compound & symmetry & case & functional & result \\
\hline
Bi4SnS7 & Cm & -4.5% [100] uniaxial strain, lateral dimensions fixed & B3PW91 & calculated band gap 1.17 eV \\
Bi6TeO12 & R-3 & - & LDA & hole mass (harmonic mean over directions) 1.320 m_e \\